Calculated properties

## reaction of the F⁻ ion with Si(SiH₃)₃-H (a cluster model of Si) in water that breaks the Si-H bond, 2 added explicit waters, c(etchant) = 1 mol/L, along the associative path
r2SCAN-D4/SMD//B3LYP-D4 results
remark: this method missed its lab check
Gibbs free energy barrier at 25 °C (largest rise from the reactants or any preceding minimum): 92.0 kJ mol⁻¹
log10 of the pseudo-first-order Eyring rate constant per bond in s⁻¹ at 25 °C and 1 mol/L etchant: -3.3

## W–N bond cleavage in WO₂(OH)-NHWO₂OH (a cluster model of an oxidized tungsten nitride surface) by H₃PO₄ in aqueous solution, explicit solvation by 3 further H2O, 1 mol dm⁻³ etchant, mechanism in which the metal first coordinates the new ligand
PBE0-D3(BJ)/SMD//B3LYP-D4 results
remark: this method missed its lab check; the vibrations don't confirm a saddle; the metal has fewer neighbors than in many solids, so may react far more easily than its film; the metal may hold too few waters; ωB97M-V's barriers on metals are below measured ones; forms with a further bridge, which can be much lower, were left out
Gibbs free energy barrier at 25 °C (largest rise from the reactants or any preceding minimum): 30.3 kJ mol⁻¹
log10 of the pseudo-first-order Eyring rate constant per bond in s⁻¹ at 25 °C and 1 mol/L etchant: 7.5

## aqueous cleavage of the Si-O bond of Si(OH)2-O in the ring Si(OH)2O(SiH2O)3 (a cluster model of SiO2) by F⁻ with NH4⁺, reactants plus 3 explicit H2O, preformed etchant complex conc. 1 M, associative mechanism
ωB97M-V/C-PCM//B3LYP-D4 results
remark: this method missed its lab check
Gibbs free energy barrier at 25 °C (largest rise from the reactants or any preceding minimum): 61.2 kJ mol⁻¹
log10 k (Eyring, per bond, k in s⁻¹, 25 °C, 1 M preassociated etchant): 2.1

## rupture of the Si–O linkage of Si(CH₂CH₂CF₃)(CH₃)₂–OSiH₃ by aqueous HF accompanied by H₃O⁺, as a cluster model of a silylated oxide or low-k film, 3 additional explicit water molecules, 1 M preassociated etchant, direct pathway without adduct formation
ωB97M-V/SMD//B3LYP-D4 results
remark: this method missed its lab check
Gibbs free energy barrier at 25 °C (largest rise from the reactants or any preceding minimum): 81.7 kJ mol⁻¹
log10 k (Eyring, per bond, k in s⁻¹, 25 °C, 1 M preassociated etchant): -1.5